Simulation summary

## Ne–La pair (neutral atoms, isolated), lowest-lying state found, classical elastic scattering, repulsive part of the interaction, vs. relative kinetic energy
scalar-relativistic MP2 results
remark: not checked against measurements; less sure, as one determinant describes the pair poorly
momentum-transfer cross section at 100 eV: 3.52 Å²
momentum-transfer cross section at 300 eV: 2.10 Å²
momentum-transfer cross section at 1000 eV: 1.07 Å²
momentum-transfer cross section at 3000 eV: 0.498 Å²

## Zn–Nb pair (neutral atoms, isolated), lowest-lying state found, classical elastic scattering, repulsive part of the interaction, vs. relative kinetic energy
scalar-relativistic CCSD(T) results
remark: not checked against measurements; less sure, as one determinant describes the pair poorly
momentum-transfer cross section at 100 eV: 4.11 Å²

## Ga–As pair (neutral atoms, isolated), lowest-lying state found, classical elastic scattering, repulsive part of the interaction, vs. relative kinetic energy
scalar-relativistic r²SCAN results
remark: not checked against measurements
momentum-transfer cross section at 100 eV: 3.67 Å²
momentum-transfer cross section at 300 eV: 2.34 Å²
momentum-transfer cross section at 1000 eV: 1.32 Å²
momentum-transfer cross section at 3000 eV: 0.679 Å²

## Sr–Ta pair (neutral atoms, isolated), lowest-lying state found, classical elastic scattering, repulsive part of the interaction, vs. relative kinetic energy
scalar-relativistic MP2 results
remark: not checked against measurements; less sure, as one determinant describes the pair poorly
momentum-transfer cross section at 100 eV: 5.03 Å²
momentum-transfer cross section at 300 eV: 3.23 Å²
momentum-transfer cross section at 1000 eV: 1.83 Å²

## Na–Zn pair (neutral atoms, isolated), lowest-lying state found, classical elastic scattering, repulsive part of the interaction, vs. relative kinetic energy
scalar-relativistic r²SCAN results
remark: not checked against measurements
momentum-transfer cross section at 100 eV: 2.79 Å²
momentum-transfer cross section at 300 eV: 1.64 Å²
momentum-transfer cross section at 1000 eV: 0.774 Å²
momentum-transfer cross section at 3000 eV: 0.354 Å²

## an isolated pair of neutral Na and Pt atoms, lowest electronic state found, classical scattering by the repulsive part of the potential, by centre-of-mass energy
scalar-relativistic CCSD(T) results
remark: not checked against measurements
momentum-transfer cross section at 100 eV: 3.66 Å²

## K–Kr pair (neutral atoms, isolated), lowest-lying state found, classical elastic scattering, repulsive part of the interaction, vs. relative kinetic energy
scalar-relativistic PBE0 results
remark: not checked against measurements
momentum-transfer cross section at 100 eV: 4.53 Å²
momentum-transfer cross section at 300 eV: 2.54 Å²
momentum-transfer cross section at 1000 eV: 1.20 Å²
momentum-transfer cross section at 3000 eV: 0.576 Å²

## I–Ta pair (neutral atoms, isolated), lowest-lying state found, classical elastic scattering, repulsive part of the interaction, vs. relative kinetic energy
scalar-relativistic CCSD(T) results
remark: not checked against measurements; less sure, as one determinant describes the pair poorly
momentum-transfer cross section at 100 eV: 5.87 Å²
momentum-transfer cross section at 300 eV: 3.74 Å²
momentum-transfer cross section at 1000 eV: 2.11 Å²

## P–As pair (neutral atoms, isolated), lowest-lying state found, classical elastic scattering, repulsive part of the interaction, vs. relative kinetic energy
scalar-relativistic r²SCAN results
remark: not checked against measurements
momentum-transfer cross section at 100 eV: 3.42 Å²
momentum-transfer cross section at 300 eV: 1.97 Å²
momentum-transfer cross section at 1000 eV: 1.00 Å²
momentum-transfer cross section at 3000 eV: 0.467 Å²

## Os–Pb pair (neutral atoms, isolated), lowest-lying state found, classical elastic scattering, repulsive part of the interaction, vs. relative kinetic energy
scalar-relativistic ωB97M-V results
remark: not checked against measurements
momentum-transfer cross section at 100 eV: 6.02 Å²
momentum-transfer cross section at 300 eV: 3.98 Å²
momentum-transfer cross section at 1000 eV: 2.34 Å²
momentum-transfer cross section at 3000 eV: 1.36 Å²

## Cl–Xe pair (neutral atoms, isolated), lowest-lying state found, classical elastic scattering, repulsive part of the interaction, vs. relative kinetic energy
scalar-relativistic PBE0 results
remark: not checked against measurements
momentum-transfer cross section at 100 eV: 4.89 Å²
momentum-transfer cross section at 300 eV: 2.88 Å²
momentum-transfer cross section at 1000 eV: 1.41 Å²
momentum-transfer cross section at 3000 eV: 0.677 Å²

## Ne–Rb pair (neutral atoms, isolated), lowest-lying state found, classical elastic scattering, repulsive part of the interaction, vs. relative kinetic energy
scalar-relativistic PBE0 results
remark: not checked against measurements
momentum-transfer cross section at 100 eV: 3.12 Å²
momentum-transfer cross section at 300 eV: 1.77 Å²
momentum-transfer cross section at 1000 eV: 0.870 Å²
momentum-transfer cross section at 3000 eV: 0.390 Å²

## F–Ti pair (neutral atoms, isolated), lowest-lying state found, classical elastic scattering, repulsive part of the interaction, vs. relative kinetic energy
scalar-relativistic CCSD(T) results
remark: not checked against measurements
momentum-transfer cross section at 100 eV: 2.17 Å²
momentum-transfer cross section at 300 eV: 1.26 Å²
momentum-transfer cross section at 1000 eV: 0.615 Å²
momentum-transfer cross section at 3000 eV: 0.255 Å²

## Ar–Xe pair (neutral atoms, isolated), lowest-lying state found, classical elastic scattering, repulsive part of the interaction, vs. relative kinetic energy
scalar-relativistic r²SCAN results
remark: this method missed its lab check on noble gases' repulsion below 80 eV
momentum-transfer cross section at 100 eV: 5.25 Å²
momentum-transfer cross section at 300 eV: 2.99 Å²
momentum-transfer cross section at 1000 eV: 1.45 Å²
momentum-transfer cross section at 3000 eV: 0.698 Å²

## Te–Hf pair (neutral atoms, isolated), lowest-lying state found, classical elastic scattering, repulsive part of the interaction, vs. relative kinetic energy
scalar-relativistic ωB97M-V results
remark: not checked against measurements
momentum-transfer cross section at 100 eV: 5.75 Å²
momentum-transfer cross section at 300 eV: 3.66 Å²
momentum-transfer cross section at 1000 eV: 2.07 Å²
momentum-transfer cross section at 3000 eV: 1.16 Å²

## Nb–Sn pair (neutral atoms, isolated), lowest-lying state found, classical elastic scattering, repulsive part of the interaction, vs. relative kinetic energy
scalar-relativistic CCSD(T) results
remark: not checked against measurements
momentum-transfer cross section at 100 eV: 5.36 Å²

## an isolated pair of neutral Li and Au atoms, lowest electronic state found, classical scattering by the repulsive part of the potential, by centre-of-mass energy
scalar-relativistic Hartree-Fock results
remark: not checked against measurements
momentum-transfer cross section at 100 eV: 2.24 Å²
momentum-transfer cross section at 300 eV: 1.20 Å²
momentum-transfer cross section at 1000 eV: 0.543 Å²
momentum-transfer cross section at 3000 eV: 0.230 Å²

## P–Se pair (neutral atoms, isolated), lowest-lying state found, classical elastic scattering, repulsive part of the interaction, vs. relative kinetic energy
scalar-relativistic Hartree-Fock results
remark: not checked against measurements
momentum-transfer cross section at 100 eV: 3.65 Å²
momentum-transfer cross section at 300 eV: 2.07 Å²
momentum-transfer cross section at 1000 eV: 1.03 Å²
momentum-transfer cross section at 3000 eV: 0.480 Å²

## an isolated pair of neutral Ca and Tl atoms, lowest electronic state found, classical scattering by the repulsive part of the potential, by centre-of-mass energy
scalar-relativistic LDA results
remark: not checked against measurements
momentum-transfer cross section at 100 eV: 4.81 Å²
momentum-transfer cross section at 300 eV: 2.92 Å²
momentum-transfer cross section at 1000 eV: 1.58 Å²
momentum-transfer cross section at 3000 eV: 0.829 Å²

## N–Bi pair (neutral atoms, isolated), lowest-lying state found, classical elastic scattering, repulsive part of the interaction, vs. relative kinetic energy
scalar-relativistic MP2 results
remark: not checked against measurements
momentum-transfer cross section at 100 eV: 3.32 Å²
momentum-transfer cross section at 300 eV: 1.97 Å²
momentum-transfer cross section at 1000 eV: 0.982 Å²
momentum-transfer cross section at 3000 eV: 0.461 Å²

## Ni–Bi pair (neutral atoms, isolated), lowest-lying state found, classical elastic scattering, repulsive part of the interaction, vs. relative kinetic energy
scalar-relativistic PBE0 results
remark: not checked against measurements
momentum-transfer cross section at 100 eV: 4.71 Å²
momentum-transfer cross section at 300 eV: 3.06 Å²
momentum-transfer cross section at 1000 eV: 1.72 Å²
momentum-transfer cross section at 3000 eV: 0.952 Å²

## Pb–Bi pair (neutral atoms, isolated), lowest-lying state found, classical elastic scattering, repulsive part of the interaction, vs. relative kinetic energy
scalar-relativistic LDA results
remark: not checked against measurements
momentum-transfer cross section at 100 eV: 6.36 Å²
momentum-transfer cross section at 300 eV: 4.30 Å²
momentum-transfer cross section at 1000 eV: 2.57 Å²
momentum-transfer cross section at 3000 eV: 1.47 Å²

## an isolated pair of neutral Mg and Nb atoms, lowest electronic state found, classical scattering by the repulsive part of the potential, by centre-of-mass energy
scalar-relativistic ωB97M-V results
remark: not checked against measurements
momentum-transfer cross section at 100 eV: 3.71 Å²
momentum-transfer cross section at 300 eV: 2.06 Å²
momentum-transfer cross section at 1000 eV: 0.997 Å²
momentum-transfer cross section at 3000 eV: 0.468 Å²

## K–Pb pair (neutral atoms, isolated), lowest-lying state found, classical elastic scattering, repulsive part of the interaction, vs. relative kinetic energy
scalar-relativistic CCSD(T) results
remark: not checked against measurements
momentum-transfer cross section at 100 eV: 5.06 Å²
momentum-transfer cross section at 300 eV: 3.01 Å²
momentum-transfer cross section at 1000 eV: 1.60 Å²